Calculated properties

K2NiF4-type Ba$_2$ZrS$_4$ by AFQMC on the volume (with the RPA's size correction and r2SCAN's curve) → volume from auxiliary-field quantum Monte Carlo 27.53 Å3/atom, bulk modulus K calculated with AFQMC 63 GPa